A Fe_Sc center in bixbyite Sc2O3 (at the 8a Wyckoff position with 6 O nearest neighbours, average distance 2.12 Å) was studied in DFT-HSE06 (remark: this method missed its lab check on levels), where its zero phonon line (hole capture at charge -1) equals 3.44 eV, its relaxation energy (hole capture at charge -1) equals 1.14 eV, its mean phonon energy (hole capture at charge -1) equals 67 meV, its lower bound on the Huang Rhys factor (hole capture at charge -1) equals 16.9, its classical barrier to nonradiative capture (hole capture at charge -1) equals 1.17 eV and its emission peak if radiative (hole capture at charge -1) equals 2.31 eV.

Within DFT-r2SCAN, an O atom (bonded to 2 Ga and 1 Zn; 2.92 Å from the defect) at an O vacancy holding one H (charge -1; as H on metal; the missing O was bonded to 3 Ga; nearest metals Ga at 1.5 Å, Ga at 1.7 Å, Ga at 2.1 Å, Zn at 3.6 Å and Ga at 3.6 Å) in amorphous gallium-zinc oxide (2:1 Ga:Zn) (remark: not checked against measurements; a learned potential made the glass; metals trap two of the electrons; without the cell's charged background, about 0.2 eV higher per unit of positive charge; with the core hole its sign may differ) is found to have an initial-state O 1s binding-energy shift (relative to its element's mean in the defect-free film) of -0.59 eV and an initial-state O 1s binding-energy shift (relative to the same atom without the defect) of -0.15 eV.

Within DD-r2SCAN, the V_Sb–Zn_Ga center in GaSb-I (charge-state-specific ground-state geometry) (remark: one charge would lose its carrier to a band; not checked against measurements) is found to have a transition level above valence band (+2/0) of -0.02 eV, a pressure coefficient of the transition level's height above the valence band (+2/0) of -131 meV/GPa and a pressure coefficient of the transition level's depth below the conduction band (+2/0) of 276 meV/GPa.

gaseous Co(acac)(C4H6) (name: (acetylacetonato)(butadiene)cobalt) was studied in binary-encounter-Bethe (BEB) theory on G0W0 levels//ωB97X-D3(BJ) (remark: not checked against measurements; spin-contaminated), where its total electron-impact ionization cross section at 8 eV equals 0.0769 Å², its total electron-impact ionization cross section at 10 eV equals 0.783 Å², its total electron-impact ionization cross section at 12 eV equals 1.97 Å², its total electron-impact ionization cross section at 15 eV equals 4.64 Å², its total electron-impact ionization cross section at 20 eV equals 10.8 Å² and its total electron-impact ionization cross section at 30 eV equals 20.0 Å².

subsurface interstitial O under the Al-terminated γ-TiAl(110) surface (indices of the four-atom cell, the most weakly bound atom of an adsorbed layer of 10.2 O atoms/nm² (7 per cell), with the others left on the surface, most stable site up to 2.15 Å deep) was studied in r2SCAN+rVV10 on rescaled rev-vdW-DF2 geometries (remark: the same calculation in rev-vdW-DF2 missed its lab check on pure metals; the slab may have a lower magnetic state; metastable, as a structure with another adatom moved lies lower), where its energy relative to O on the surface equals 0.32 eV.

an O vacancy in amorphous In-Sn oxide (In:Sn = 9:1) (Fermi level at the conduction band minimum, against ½O2) was studied in DD-PBE0 (remark: a learned potential made the glass; not checked against measurements; some of its traps are shallow in r2SCAN, and may ionise in a larger cell; at some sites another trap is over 1 eV lower), where its standard deviation over sites of the formation energy (charge 0) equals 0.55 eV.

the reaction Al(acac)Cl* → Al(acac)* + Cl* on Al-terminated Ni2Al3(10-11) (acac: acetylacetonate) was studied in rev-vdW-DF2 (remark: this method missed its lab check; the saddle has no imaginary mode on a rigid slab), where its activation barrier from the adsorbed reactant equals 0.61 eV.

A C atom (bonded to 3 H and Zn, and to Mo of the surface) of intact adsorbed ZnMe2 on bare Mo(110) (coverage 0.89 per nm²) was studied in r2SCAN on r2SCAN+rVV10 geometries (remark: at best metastable, as a reacted form is lower), where its Bader charge of C (ground state) equals -0.39 e, its Bader charge of C (with the core hole, counting its charge) equals -1.21 e and its adsorbate's gain of Bader electrons with the core hole (which overstates the charge transfer) equals 0.56.